Simulation summary

HfZrNb2O8 (space group P2/m)
functional: PBE
D_calc: 7.523 g cm⁻³
mean nearest-neighbor separation: 2.174 Å
a: 6.176 Å
lattice parameter b: 3.566 Å
lattice parameter c: 6.200 Å
conventional unit cell angle β: 109.4 °

OsTeSe (space group Pmn21)
functional: PBEsol
D_calc: 10.73 g cm⁻³
mean nearest-neighbor separation: 2.507 Å
a: 3.940 Å
lattice parameter b: 6.176 Å
lattice parameter c: 5.049 Å
mean Os-site bond distance (CN = 6): 2.551 Å

HgAsSe2 (space group R-3m)
functional: r2SCAN
D_calc: 7.782 g cm⁻³
mean nearest-neighbor separation: 2.801 Å
a: 3.966 Å
lattice parameter c: 20.38 Å
mean Hg-site bond distance (CN = 6): 2.961 Å

Pb2ZrTiO6 (space group P4/mmm)
functional: PBEsol
D_calc: 8.187 g cm⁻³
mean nearest-neighbor separation: 2.138 Å
a: 4.053 Å
lattice parameter c: 8.020 Å
mean Pb-site bond distance (CN = 12): 2.856 Å

ZrTi3Si2Ge2 (space group Pm)
functional: r2SCAN
D_calc: 5.616 g cm⁻³
mean nearest-neighbor separation: 2.557 Å
a: 5.130 Å
lattice parameter b: 3.725 Å
lattice parameter c: 6.751 Å
conventional unit cell angle β: 90.69 °

BiSb3Pb4O14 (space group R-3m)
functional: PBE
D_calc: 8.258 g cm⁻³
mean nearest-neighbor separation: 2.238 Å
a: 7.737 Å
lattice parameter c: 18.93 Å
mean Pb-site bond distance (CN = 6): 2.193 Å

Fe2Co2Pd (space group I4mm)
functional: LDA
D_calc: 9.824 g cm⁻³
mean nearest-neighbor separation: 2.412 Å
a: 2.706 Å
lattice parameter c: 15.51 Å
mean Pd-site bond distance (CN = 12): 2.642 Å

dibarium silicide (space group Fm-3m), -1.5% (001) biaxial strain
functional: PBEsol
D_calc: 4.284 g cm⁻³
mean nearest-neighbor separation: 3.366 Å
minimum first-shell distance around Ba: 3.366 Å
maximum first-shell Ba–neighbour separation r_max: 3.366 Å
out-of-plane strain ε⊥ for the (001) orientation: 0.679 %

NiMo2 (space group Fm-3m)
functional: PBEsol
D_calc: 9.070 g cm⁻³
mean nearest-neighbor separation: 2.461 Å
a: 5.683 Å
mean Mo-site bond distance (CN = 4): 2.461 Å

titanium monosilicide (space group Cmmm), input structure: Cmmm, No. 65
functional: LDA
D_calc: 4.569 g cm⁻³
mean nearest-neighbor separation: 2.600 Å
a: 3.587 Å
lattice parameter b: 4.087 Å
lattice parameter c: 3.766 Å
minimum distance from Ti to any other atom: 2.600 Å
experiment: TiSi (orthorhombic, Pnma): density 4.34 g/cm³ (printed as specific gravity)

Tl6PSbO6 (space group Cm)
functional: PBE
D_calc: 6.985 g cm⁻³
mean nearest-neighbor separation: 2.116 Å
a: 7.162 Å
lattice parameter b: 7.934 Å
lattice parameter c: 12.54 Å
conventional unit cell angle β: 100.2 °

Zn2SSe (space group P-4m2)
functional: PBE
D_calc: 4.595 g cm⁻³
mean nearest-neighbor separation: 2.400 Å
a: 3.954 Å
lattice parameter c: 5.588 Å
mean Zn-site bond distance (CN = 4): 2.422 Å

YAl2GaO6 (space group R3)
functional: r2SCAN
D_calc: 5.109 g cm⁻³
mean nearest-neighbor separation: 1.925 Å
a: 5.056 Å
lattice parameter c: 13.59 Å
mean Y-site bond distance (CN = 6): 2.286 Å

CaZn5O6 (space group P3m1)
functional: PBEsol
D_calc: 5.096 g cm⁻³
mean nearest-neighbor separation: 1.982 Å
a: 3.303 Å
lattice parameter c: 15.96 Å
mean Ca-site bond distance (CN = 4): 2.151 Å

SnGe4S5 (space group I4/mmm)
functional: PBE
D_calc: 4.404 g cm⁻³
mean nearest-neighbor separation: 2.571 Å
a: 3.912 Å
lattice parameter c: 28.06 Å
mean S-site bond distance (CN = 6): 2.780 Å

rocksalt tin telluride (space group Fm-3m)
functional: r2SCAN
D_calc: 6.351 g cm⁻³
mean nearest-neighbor separation: 3.181 Å
a: 6.363 Å
mean Te-site bond distance (CN = 6): 3.181 Å
experiment: density 6.48 g/cm³, a = 6.302 Å (NaCl type, 300 K, Te-saturated)

Sn2TeS (space group P4/mmm)
functional: PBEsol
D_calc: 5.947 g cm⁻³
mean nearest-neighbor separation: 3.025 Å
a: 4.278 Å
lattice parameter c: 6.057 Å
mean Sn-site bond distance (CN = 6): 3.026 Å

diamond-structure Pb (space group Fd-3m)
functional: PBEsol
D_calc: 8.370 g cm⁻³
mean nearest-neighbor separation: 2.989 Å
a: 6.902 Å
mean Pb-site bond distance (CN = 4): 2.989 Å
experiment: Pb (phase not stated): density 11.35 g/cm³ (293 K, compressed)

HfSi3C3Sn (space group P3m1)
functional: rev-vdW-DF2
D_calc: 6.260 g cm⁻³
mean nearest-neighbor separation: 2.049 Å
a: 3.120 Å
lattice parameter c: 13.14 Å
average distance from the Hf site to its first coordination shell: 2.815 Å

Mn2SeTe (space group P3m1)
functional: PBE
remark: not the ground state
D_calc: 4.522 g cm⁻³
mean nearest-neighbor separation: 2.611 Å
a: 4.346 Å
lattice parameter c: 7.103 Å
mean Mn-site bond distance (CN = 4): 2.666 Å

Ru4GeSi3 (space group R3)
functional: PBE
D_calc: 8.552 g cm⁻³
mean nearest-neighbor separation: 2.411 Å
a: 6.724 Å
lattice parameter c: 8.348 Å
mean Ru-site bond distance (CN = 13): 2.733 Å

Ti7IrSi8 (space group Pm)
functional: PBEsol
D_calc: 5.450 g cm⁻³
mean nearest-neighbor separation: 2.464 Å
a: 6.314 Å
lattice parameter b: 3.694 Å
lattice parameter c: 9.824 Å
conventional unit cell angle β: 90.75 °

Pd2LiBi (space group Pm-3m)
functional: PBEsol
D_calc: 10.70 g cm⁻³
mean nearest-neighbor separation: 2.673 Å
a: 6.434 Å

InLiO (space group P-42m)
functional: PBEsol
D_calc: 4.658 g cm⁻³
mean nearest-neighbor separation: 1.993 Å
a: 4.802 Å
lattice parameter c: 8.518 Å
mean Li-site bond distance (CN = 2): 1.847 Å

CrMoO6 (space group P4mm)
functional: PBEsol
D_calc: 3.776 g cm⁻³
mean nearest-neighbor separation: 1.710 Å
a: 5.066 Å
mean Cr-site bond distance (CN = 5): 1.739 Å

YLuSi2O7 (space group C2)
functional: PBE
D_calc: 4.955 g cm⁻³
mean nearest-neighbor separation: 1.758 Å
a: 6.873 Å
lattice parameter b: 8.996 Å
lattice parameter c: 4.790 Å
conventional unit cell angle β: 102.1 °

LaLu3O6 (space group P3m1)
functional: PBEsol
D_calc: 9.442 g cm⁻³
mean nearest-neighbor separation: 2.256 Å
a: 3.653 Å
lattice parameter c: 11.56 Å
average distance from the Lu site to its first coordination shell: 2.244 Å

RbAgGeF6 (space group P3m1)
functional: PBE
D_calc: 4.085 g cm⁻³
mean nearest-neighbor separation: 2.025 Å
a: 5.765 Å
lattice parameter c: 5.365 Å
mean Ag-site bond distance (CN = 12): 2.925 Å

ScAlBN3 (space group P3m1)
functional: r2SCAN
D_calc: 3.375 g cm⁻³
mean nearest-neighbor separation: 1.763 Å
a: 3.055 Å
lattice parameter c: 7.597 Å
mean Sc-site bond distance (CN = 4): 2.028 Å

L11 CuPt
functional: PBEsol
D_calc: 16.02 g cm⁻³
mean nearest-neighbor separation: 2.631 Å
a: 2.704 Å
lattice parameter c: 12.71 Å
mean Cu-site bond distance (CN = 12): 2.667 Å
experiment: a = 2.7, c = 12.9 Å (L1_1 (rhombohedral, ordered)); CuPt (hongshiite, R-3m): density 15.63 g/cm³

PbHgTe2 (space group P-4m2)
functional: PBEsol
D_calc: 6.817 g cm⁻³
mean nearest-neighbor separation: 2.912 Å
a: 4.760 Å
lattice parameter c: 7.129 Å
mean Pb-site bond distance (CN = 4): 3.112 Å

rocksalt zirconium nitride
functional: LDA
D_calc: 7.541 g cm⁻³
mean nearest-neighbor separation: 2.263 Å
a: 4.526 Å
mean Zr-site bond distance (CN = 6): 2.263 Å
experiment: density 7.349 g/cm³ (NaCl type, X-ray density), a = 4.567 Å (NaCl type)